Simulation summary

ZnB2I8 in P-3m1, no. 164 by PBEsol+D3(BJ) (remark: doubtful) → mean electron mass 0.23 electron masses
MgCdSn2O6 in R3, no. 146, +3.6% shear deformation between [11-20] and [0001] by PBE+D3(BJ) → mean electron mass 0.20 electron masses
AlB5N3P3 in Amm2, no. 38 by r2SCAN+D3(BJ) → mean electron mass 0.26 electron masses
Cs2AlGaS4 in C2, +1.2% biaxial strain in the (001) plane by GGA-PBEsol → mean electron mass 0.36 electron masses
BaSrZr2O6 in P4/mmm, no. 123, +1.8% shear deformation between [100] and [001] by GGA-PBEsol (remark: doubtful: the result may have an error that comes from the set-up or the analysis) → mean electron mass 0.49 electron masses
GeSi4C5 in R3m, on the lattice of SnSi4C5 by GGA-PBE → mean electron mass 0.33 electron masses
TaNbO5 in P2_1/m, no. 11 by GGA-PBEsol → mean electron mass 0.56 electron masses
Cu3In2AlO6 in P-3m1, no. 164, (10-10) in-plane biaxial strain of -1% by GGA-PBEsol → mean electron mass 0.56 electron masses
Re2Se3S, freestanding sheet, under an in-plane biaxial strain of -0.75% by GGA-PBE → mean electron mass 1.42 electron masses
CsLuC2O6 in C2/c, no. 15 by GGA-PBE → mean electron mass 1.01 electron masses
W3MoS4Se4 in Pm, no. 6, -0.75% [010] uniaxial strain by r2SCAN+rVV10 (remark: doubtful) → mean electron mass 0.60 electron masses
BaCuSF in P4/nmm, no. 129, same cell size and shape as BaCuSeF by WC → mean electron mass 0.47 electron masses